Calculated properties

With PBE+D3, we obtain for the MgCuAl2 (010) surface [Cmcm] (9.2 Å film) (remark: doubtful: the cell isn't fully relaxed) a N(E) within ~0.2 eV of EF of 0.418 states/eV per atom.